Calculated properties

L11 PtCu by rev-vdW-DF2 => DOS near EF (about ±0.4 eV) 0.575 states/eV per atom